Simulation summary

crystal & symmetry & functional & electronic permittivity in PBEsol \\
\hline
SbSiTe3 & No. 148 & PBEsol, on the structure from r2SCAN+rVV10 & 18.00 \\
wurtsalt ZrZnN2 & No. 156 & PBEsol, on the structure from r2SCANh & 8.93 \\
SrCa3La2Sb2O12 & P1 & PBEsol, on the structure from r2SCANh & 4.14 \\
dolomite-type barium titanium borate & No. 148 & PBEsol, on the structure from r2SCANh & 4.15 \\
MnMgBi2O6 & No. 146 & PBEsol, on the structure from r2SCAN+U & 7.69 \\
YCr(BO3)2 & R-3 & PBEsol, on the structure from r2SCAN+U & 4.22 \\
MnCa4O5 & No. 87 & PBEsol, on the structure from r2SCAN+U & 4.36 \\